Within r2SCAN, ScZnGaGe (Pmmm, orthorhombic) is found to have an elastic constant (C11) of 167 GPa, an elastic constant (C12) of 60.0 GPa, an elastic constant (C13) of 54.6 GPa, an elastic constant (C22) of 146 GPa, an elastic constant (C23) of 63.7 GPa and an elastic constant (C33) of 110 GPa.
Within r2SCAN, Mn₂AlSi (Pmmm, orthorhombic) is found to have an elastic constant (C44) of 101 GPa, an elastic constant (C55) of 54.8 GPa and an elastic constant (C66) of 102 GPa.
Nb₄SiSe₈ (R3m, rhombohedral) was studied in r2SCAN, where its elastic constant (C11) equals 127 GPa, its elastic constant (C12) equals 46.4 GPa, its elastic constant (C13) equals 39.2 GPa, its elastic constant (C33) equals 127 GPa, its elastic constant (C44) equals 38.4 GPa and its elastic constant (C14) equals 2.5 GPa.
Within r2SCAN, Mg3Pd2Ga4 (C2/m) is found to have an elastic constant (C11) of 140 GPa, an elastic constant (C12) of 40.5 GPa, an elastic constant (C13) of 60.5 GPa, an elastic constant (C22) of 169 GPa, an elastic constant (C23) of 85.8 GPa and an elastic constant (C33) of 126 GPa.
Within r2SCAN, calcium hexaborate (P2₁/c, monoclinic) is found to have an elastic constant (C11) of 104 GPa, an elastic constant (C12) of 39.9 GPa, an elastic constant (C13) of 47.7 GPa, an elastic constant (C22) of 145 GPa, an elastic constant (C23) of 42.5 GPa and an elastic constant (C33) of 128 GPa.
Within r2SCAN, MnFeB₂ (Amm2, orthorhombic) is found to have an elastic constant (C11) of 511 GPa, an elastic constant (C12) of 152 GPa, an elastic constant (C13) of 107 GPa, an elastic constant (C22) of 396 GPa, an elastic constant (C23) of 123 GPa and an elastic constant (C33) of 488 GPa.
AgGaTeSe (I2₁2₁2₁, orthorhombic) was studied in r2SCAN+rVV10, where its elastic constant (C44) equals 19.9 GPa, its elastic constant (C55) equals 16.9 GPa and its elastic constant (C66) equals 24.8 GPa.
Within r2SCAN, LiAg₃Ir₂O₆ (C2/m, monoclinic) is found to have an elastic constant (C46) of 0.2 GPa.
La₅Y₁₁O₂₄ (P1, triclinic) was studied in r2SCAN, where its elastic constant (C11) equals 207 GPa, its elastic constant (C12) equals 98.3 GPa, its elastic constant (C13) equals 96.8 GPa, its elastic constant (C22) equals 217 GPa, its elastic constant (C23) equals 99.0 GPa and its elastic constant (C33) equals 215 GPa.
Mn2ZrNbO8 (Cmmm) was studied in r2SCAN+U, where its elastic constant (C11) equals 475 GPa, its elastic constant (C12) equals 21.7 GPa, its elastic constant (C13) equals 111 GPa, its elastic constant (C22) equals 330 GPa, its elastic constant (C23) equals 144 GPa and its elastic constant (C33) equals 459 GPa.
Within r2SCAN, ScGaS₂ (P6₃/mmc, hexagonal) is found to have an elastic constant (C11) of 96.9 GPa, an elastic constant (C12) of 31.6 GPa, an elastic constant (C13) of 24.8 GPa, an elastic constant (C33) of 104 GPa and an elastic constant (C44) of 25.8 GPa.
manganese thiochromite (C2/m, monoclinic) was studied in r2SCAN, where its elastic constant (C44) equals 44.3 GPa, its elastic constant (C55) equals 41.9 GPa, its elastic constant (C66) equals 43.3 GPa, its elastic constant (C15) equals -7.1 GPa, its elastic constant (C25) equals -6.8 GPa and its elastic constant (C35) equals -8.4 GPa.
Sc₃InO (Pm3̄m, cubic) was studied in r2SCAN, where its elastic constant (C11) equals 187 GPa, its elastic constant (C12) equals 64.9 GPa and its elastic constant (C44) equals 73.2 GPa.
Within r2SCAN, SrYPt₄ (F4̄3m, cubic) is found to have an elastic constant (C11) of 215 GPa, an elastic constant (C12) of 123 GPa and an elastic constant (C44) of 69.6 GPa.
Within r2SCAN, KZn(BH4)3 (R3) is found to have an elastic constant (C11) of 14.2 GPa, an elastic constant (C12) of 5.7 GPa, an elastic constant (C13) of 4.1 GPa, an elastic constant (C33) of 13.7 GPa, an elastic constant (C44) of 0.7 GPa and an elastic constant (C14) of -1.0 GPa.
Within r2SCAN, Y(SeO3)F (P21/m) (remark: elastically unstable) is found to have an elastic constant (C44) of 15.9 GPa, an elastic constant (C55) of 10.8 GPa, an elastic constant (C66) of 5.7 GPa, an elastic constant (C15) of 1.7 GPa, an elastic constant (C25) of -6.9 GPa and an elastic constant (C35) of -24.7 GPa.
Pd₄Pt₅Zn₄ (I4/m, tetragonal) was studied in r2SCAN, where its elastic constant (C16) equals 21.4 GPa.
Sr(VO)2(PO4)2 (Fdd2) was studied in r2SCAN+U, where its elastic constant (C44) equals 60.9 GPa, its elastic constant (C55) equals 98.2 GPa and its elastic constant (C66) equals 68.8 GPa.
Ca₆Sn₂O (P3̄m1, trigonal) was studied in r2SCAN, where its elastic constant (C11) equals 91.6 GPa, its elastic constant (C12) equals 20.0 GPa, its elastic constant (C13) equals 13.8 GPa, its elastic constant (C33) equals 93.3 GPa, its elastic constant (C44) equals 20.6 GPa and its elastic constant (C14) equals 0.3 GPa.
Within r2SCAN+rVV10, CaHfBi2 (R-3m) is found to have an elastic constant (C11) of 98.3 GPa, an elastic constant (C12) of 28.3 GPa, an elastic constant (C13) of 41.5 GPa, an elastic constant (C33) of 84.8 GPa, an elastic constant (C44) of 46.6 GPa and an elastic constant (C14) of 18.9 GPa.
Au₅In₄Ge (P1, triclinic) was studied in r2SCAN, where its elastic constant (C11) equals 120 GPa, its elastic constant (C12) equals 53.6 GPa, its elastic constant (C13) equals 73.5 GPa, its elastic constant (C22) equals 86.1 GPa, its elastic constant (C23) equals 62.8 GPa and its elastic constant (C33) equals 122 GPa.
Ca2ZrTaN4 (P2/m) was studied in r2SCAN, where its elastic constant (C44) equals 137 GPa, its elastic constant (C55) equals 133 GPa, its elastic constant (C66) equals 159 GPa, its elastic constant (C15) equals -10.3 GPa, its elastic constant (C25) equals 12.7 GPa and its elastic constant (C35) equals -1.5 GPa.
Within r2SCAN, tribarium tungstate (P1, triclinic) is found to have an elastic constant (C11) of 141 GPa, an elastic constant (C12) of 73.0 GPa, an elastic constant (C13) of 67.6 GPa, an elastic constant (C22) of 157 GPa, an elastic constant (C23) of 66.2 GPa and an elastic constant (C33) of 145 GPa.
Sr₃Rh₄Al₁₂ (P6₃/mmc, hexagonal) was studied in r2SCAN, where its elastic constant (C11) equals 207 GPa, its elastic constant (C12) equals 68.5 GPa, its elastic constant (C13) equals 48.4 GPa, its elastic constant (C33) equals 214 GPa and its elastic constant (C44) equals 67.2 GPa.